Calculated properties

At the RPBE//rev-vdW-DF2 level, the reaction CH3CH2OH* → CH2CH2OH* + H* on Ru(0001) precovered with 1.3 hfac per nm² (1.59 nm² cell, hfac: hexafluoroacetylacetonate) (remark: any barrier to entering the layer is left out) shows a transition-state energy relative to the gas-phase reactant of 0.64 eV.
According to RPBE//rev-vdW-DF2, the reaction NH3* → NH2* + H* on Mo(321) precovered with 3.0 (CH3)3CN per nm² (1.67 nm² cell) (remark: the layer has a lower arrangement that the search missed; counts from the reactant's rearranged layer; the top may be too high, as its layer is in a higher form than the reactant's; the search may have missed a lower arrangement of the layer; any barrier to entering the layer is left out) has a transition-state energy relative to the gas-phase reactant of 0.91 eV.
According to rev-vdW-DF2, the elementary step Si3H8* → SiH3SiH2SiH2* + H* on TaSi2(10-12) (Si termination) with CH3O pre-adsorbed at 7.9 per nm² (1.53 nm² cell) (remark: this method missed its lab check on clean surfaces' barriers; the layer has a lower arrangement that the search missed; the surface itself rearranges; counts from the reactant's rearranged layer; the top may be too high, as its layer is in a higher form than the reactant's; the search may have missed a lower arrangement of the layer; may include a further rebuilding of the surface; getting through the layer probably has a higher barrier) has a transition-state energy relative to the gas-phase reactant of 0.78 eV.
According to optB88-vdW//rev-vdW-DF2, the reaction Si2H6* → SiH3SiH2* + H* on Si-terminated C54-TiSi2(111) precovered with 15.4 F per nm² (1.36 nm² cell) (remark: the same calculation in rev-vdW-DF2 missed its lab check on clean surfaces' barriers; the layer has a lower arrangement that the search missed; the surface itself rearranges; counts from the reactant's rearranged layer; the top may be too high, as its layer is in a higher form than the reactant's; may include a further rebuilding of the surface) has a transition-state energy relative to the gas-phase reactant of 1.19 eV.
According to optB88-vdW//rev-vdW-DF2, (CH3)2NNH2(ads) → CH3N(CH2)NH2(ads) + H(ads) on MeCp-covered Ir(111) (1.9 MeCp/nm²) (1.61 nm² cell) (remark: the same calculation in rev-vdW-DF2 missed its lab check on clean surfaces' barriers; any barrier to entering the layer is left out) has a transition-state energy relative to the gas-phase reactant of -0.51 eV.
According to r2SCAN+rVV10//rev-vdW-DF2, the dissociation of adsorbed (CH3)2NNH2 into adsorbed CH3N(CH2)NH2 and H on Cl-precovered Rh(111) (6.0 Cl atoms per nm²) (1.01 nm² cell) (remark: the same calculation in rev-vdW-DF2 missed its lab check on clean surfaces' barriers; any barrier to entering the layer is left out; the slab's lower magnetic state isn't used) has a transition-state energy relative to the gas-phase reactant of -1.15 eV.
At the optB88-vdW//rev-vdW-DF2 level, the reaction Cu(dmap)2* → Cu(CH3N(CH3)CH2C(CH3)O)(dmap)* + H* on Al-terminated θ-CuAl2(001) precovered with 2.7 C2H5 per nm² (1.83 nm² cell, dmap: 1-dimethylamino-2-propoxide) (remark: the same calculation in rev-vdW-DF2 missed its lab check on clean surfaces' barriers; further bonds break past the saddle) shows a transition-state energy relative to the gas-phase reactant of -3.58 eV.
According to optB88-vdW//rev-vdW-DF2, the reaction AlH3(N(CH3)3)* → AlH3* + N(CH3)3* on Al-terminated Al3Ta(110) precovered with 5.7 I per nm² (1.4 nm² cell) (remark: the same calculation in rev-vdW-DF2 missed its lab check on clean surfaces' barriers; the surface itself rearranges; the layer rearranges into a higher form than its reference, and a lower one may exist; only an estimate, as no saddle converged) has a transition-state energy relative to the gas-phase reactant of -0.45 eV.
At the optB88-vdW//rev-vdW-DF2 level, AlH(CH3)2* → Al(CH3)2* + H* on Al/Ni-terminated NiAl(110) with 7.5 preadsorbed CH3 per nm² (0.94 nm² cell) (remark: the same calculation in rev-vdW-DF2 missed its lab check on clean surfaces' barriers; the layer has a lower arrangement that the search missed; counts from the reactant's rearranged layer; the top may be too high, as its layer is in a higher form than the reactant's) shows a transition-state energy relative to the gas-phase reactant of -0.71 eV and a TS energy shift, covered minus clean surface, gas-referenced of 0.93 eV.
According to RPBE//rev-vdW-DF2, the reaction AlH3(N(CH3)3)* → AlH2(N(CH3)3)* + H* on Al-terminated RuAl(100) precovered with 2.5 (EtCp) per nm² (1.61 nm² cell) (remark: the layer rearranges into a higher form than its reference, and a lower one may exist; the search may have missed a lower arrangement of the layer; any barrier to entering the layer is left out) has a transition-state energy relative to the gas-phase reactant of 1.63 eV.
At the RPBE//rev-vdW-DF2 level, the reaction Ni(iPr-dad)2* → Ni(iPr-dad)* + iPr-dad* on Ni/Si-terminated NiSi(111) precovered with 1.3 N(CH3)2 per nm² (1.54 nm² cell, iPr-dad: 1,4-diisopropyl-1,4-diazabutadiene) (remark: the barrier may be too high, as the path starts above the reactants' lowest state; any barrier to entering the layer is left out; DFT didn't follow the whole path) shows a transition-state energy relative to the gas-phase reactant of 2.26 eV.
At the rev-vdW-DF2 level, the reaction Co(tmeda)Cl2* → CoCl2* + tmeda* on Si-terminated CoSi2(111) precovered with 8.1 H per nm² (1.49 nm² cell, tmeda: tetramethylethylenediamine) (remark: this method missed its lab check on clean surfaces' barriers; the layer has a lower arrangement that the search missed) shows a transition-state energy relative to the gas-phase reactant of -1.78 eV.